Calculated properties

V2In in I4/mmm / RPA@r2SCAN / formation enthalpy: -0.02 eV atom⁻¹
Ti4InGeC2 in P-6m2 / r2SCAN / formation enthalpy: -0.87 eV atom⁻¹
tetragonal plumbic chloride in I$\bar{4}$2m, No. 121 / SevenNet-l3i5+D3(BJ) (machine-learned potential) / formation enthalpy: -0.73 eV atom⁻¹
Ga3AlN2P2 in Cmm2 / PET-OMAD-S (machine-learned potential) / formation enthalpy: -0.41 eV atom⁻¹
rhombohedral ZnIn$_4$As$_4$S in R3m, No. 160 / rev-vdW-DF2 / formation enthalpy: -0.28 eV atom⁻¹
CaO in Pm-3m / LDA / formation enthalpy: -2.93 eV atom⁻¹ [observed: CaO (NaCl structure, Fm-3m): formation enthalpy = -152 kcal/mol]
cubic V$_6$AlGe in Pm$\bar{3}$, No. 200 / LDA (remark: doubtful: it includes the strain energy of another functional's geometry) / formation enthalpy: -0.24 eV atom⁻¹
orthorhombic AuAlS$_2$ in Pccm, No. 49 / r2SCAN+D4 / formation enthalpy: -0.85 eV atom⁻¹
monoclinic Mg$_2$ZnHg$_3$Se$_3$Te$_3$ in Cm, No. 8 / rSCAN (remark: doubtful: it includes the strain energy of another functional's geometry) / formation enthalpy: -0.63 eV atom⁻¹
orthorhombic ZrNbCN in Pmma, No. 51 / HSE06 (remark: doubtful: it includes the strain energy of another functional's geometry) / formation enthalpy: -1.16 eV atom⁻¹
NaLiZrF6 in P312 / HSE06 / formation enthalpy: -3.53 eV atom⁻¹
pirquitasite (silver zinc tin sulfide) in I$\bar{4}$, No. 82 / PBEsol+D3(BJ) / formation enthalpy: -0.44 eV atom⁻¹
orthorhombic InGa$_4$P$_3$As$_2$ in Imm2, No. 44 / HSE06 / formation enthalpy: -0.45 eV atom⁻¹
SrTiP2O8 in C2/m / SOGGA (remark: doubtful: it includes the strain energy of another functional's geometry) / formation enthalpy: -2.78 eV atom⁻¹
monoclinic ScInN$_2$ in C2/m, No. 12 / LDA (remark: doubtful: it includes the strain energy of another functional's geometry) / formation enthalpy: -1.11 eV atom⁻¹
cubic Ti$_3$TaN in Pm$\bar{3}$m, No. 221 / r2SCAN / formation enthalpy: -0.81 eV atom⁻¹